First-principles data

Within r2SCAN, Ag2 La1 Y3 (P4/mmm) (+3.6% uniaxial strain along [110]) is found to have an average strain perpendicular to the loading direction of -1.090 %. Within r2SCAN, Ru1 Ta1 (P4/mmm) (-0.75% uniaxial strain along [001]) is found to have an average strain perpendicular to the loading direction of 0.262 %. Hg7 Se5 Te2 (R3m) (+1.5% biaxial strain in the (0001) plane) was studied in PBEsol, where its average volume per atom equals 31.1 A^3/atom. Within PBEsol, ordered NdIn0.5Ga0.5 (P4/mmm) (on the lattice of La2InGa) is found to have a spin polarisation in the vicinity of the Fermi level of 73.24 % and a largest local magnetic moment (spin contribution) of 3.436 μ_B.